r²SCAN+rVV10 run on α-cristobalite SiO2(101) with a single-silanol density of 4.9 nm⁻², band of the symmetric C-H stretch of CH3 bonded to Si (3 modes per cell) at the reacting site before the step O-SiMe3* + AlCl3 → O-AlCl2* + SiMe3Cl (earlier: SiMe3(NMe2) binds at O-H and loses NMe2 as HNMe2), lateral cell size 1.6 nm² (remark: not checked against measurements) finished: infrared intensity (per cell, field normal to the surface) = 2.1 km/mol
r²SCAN+rVV10 run on β-Si3N4(0001) with 6.0 NH2/nm² and 6.0 NH/nm², band of the Ru-N stretch of NH bonded to Ru and Si (mixed with the skeletal bend at Si bonded to four N; one mode per cell) at the reacting site after the step N-H* + Ru(EtCp)(dmpd) → N-Ru(EtCp)* + Hdmpd (dmpd = 2,4-dimethylpentadienyl), lateral cell size 1.5 nm² (remark: not checked against measurements; the product may have lower forms; less sure, as it couples to atoms that were held) finished: infrared intensity (per cell, field normal to the surface) = 14 km/mol